First-principles data

Formula, System, Theory, Remark, O-H bond distance [Å], d_min(O–Al) [Å], O-Al bond length (max) [Å], O(surface)-Al(adsorbate) bond distance [Å], Shortest H···O distance as hydrogen-bond donor [Å]
hydroxylated α-Al₂O₃(0001) (15.3 bridging OH/nm²), "surface O atom (bonded to H and 2 Al, and to Al of the adsorbate; donating 2 H bonds to O; 0.1 Å below the adsorbate-free surface's top heavy atom) beside the adsorbed product of the step O-AlMe(OiPr)* + O3 → O-AlMe(OCMe2-OOOH)* (earlier: AlMe2(OiPr) monomer binds at O-H and loses Me as CH4), 0.73 nm⁻² coverage", r2SCAN+rVV10, the product may have lower forms, 0.98, 1.87, 1.95, 2.14, 1.99